Calculated properties

## MoW4Ta3 in P4/mmm
r²SCAN+SOC results
density of electronic states g(E) within roughly 0.2 eV on either side of the Fermi level: 0.474 states/eV per atom

## PuOF in P4/nmm
r²SCAN results
remark: doubtful
density of electronic states g(E) within roughly 0.2 eV on either side of the Fermi level: 0.677 states/eV per atom
spin polarisation of the electronic states near the Fermi level: 100 %